* the gas-phase dissociation HfF2(NMe2)2 → HfF(NMe2)2 + F: ωB97M-V//ωB97X-D3(BJ) (remark: not checked against measurements) bond dissociation energy at 0 K 7.01 eV
* gas-phase dissociation Sb(SiMe3) → Sb + SiMe3: B2GP-PLYP-D3(BJ)//ωB97X-D3(BJ) (remark: not checked against measurements) bond dissociation energy at 0 K 2.32 eV
* gas-phase dissociation MgH(OiPr) → MgH + OiPr: PBE0-D3(BJ)//ωB97X-D3(BJ) (remark: not checked against measurements) bond dissociation energy at 0 K 3.93 eV
* gas-phase dissociation n-C3F7OCF=CF2 → n-C3F7 + CF2CFO, parent molecule: perfluoro(propyl vinyl ether): r2SCAN-D4//ωB97X-D3(BJ) (remark: not checked against measurements) bond dissociation energy at 0 K 1.74 eV
* gas-phase dissociation InCl(NEt2) → InCl + NEt2: r2SCAN-D4//ωB97X-D3(BJ) (remark: not checked against measurements) bond dissociation energy at 0 K 0.58 eV
* gas-phase dissociation RhCp(C2Me2) → Rh(C2Me2) + Cp, C2Me2: 2-butyne: PBE0-D3(BJ)//ωB97X-D3(BJ) (remark: not checked against measurements) bond dissociation energy at 0 K 3.72 eV
* vapor-phase CrO(OH) splitting into neutral CrO and OH fragments: ωB97M-V//ωB97X-D3(BJ) (remark: not checked against measurements) bond dissociation energy at 0 K 4.53 eV
* gas-phase dissociation Me2C=CH2 → CH3CCH2 + CH3, parent molecule: isobutene: PBE0-D3(BJ)//ωB97X-D3(BJ) (remark: not checked against measurements) bond dissociation energy at 0 K 4.10 eV
* gas-phase dissociation SiH2(NEtMe) → SiH2 + NEtMe: B2GP-PLYP-D3(BJ)//ωB97X-D3(BJ) (remark: not checked against measurements) bond dissociation energy at 0 K 3.02 eV
* gas-phase dissociation InMe3(CO) → InMe3 + CO: PBE0-D3(BJ)//ωB97X-D3(BJ) (remark: not checked against measurements) bond dissociation energy at 0 K 0.18 eV
* the gas-phase dissociation GaClI2 → GaI2 + Cl: B2GP-PLYP-D3(BJ)//ωB97X-D3(BJ) (remark: not checked against measurements) bond dissociation energy at 0 K 3.94 eV
* reaction CI(g) → C(g) + I(g): r2SCAN-D4//ωB97X-D3(BJ) (remark: not checked against measurements) bond dissociation energy at 0 K 2.89 eV
* dissociation of ZrClBr$_2$ into ZrClBr and Br in the gas phase: B2GP-PLYP-D3(BJ)//ωB97X-D3(BJ) (remark: not checked against measurements) bond dissociation energy at 0 K 4.65 eV
* gas-phase dissociation TaCl5(NHMe2) → TaCl4(NHMe2) + Cl: r2SCAN-D4//ωB97X-D3(BJ) (remark: not checked against measurements) bond dissociation energy at 0 K 3.86 eV
* gas-phase dissociation CF3COMe → CH3C(O)CF2 + F, parent molecule: 1,1,1-trifluoroacetone: B2GP-PLYP-D3(BJ)//ωB97X-D3(BJ) (remark: not checked against measurements) bond dissociation energy at 0 K 4.91 eV
* dissociation of GaHI into GaH and I in the gas phase: B2GP-PLYP-D3(BJ)//ωB97X-D3(BJ) (remark: not checked against measurements) bond dissociation energy at 0 K 1.78 eV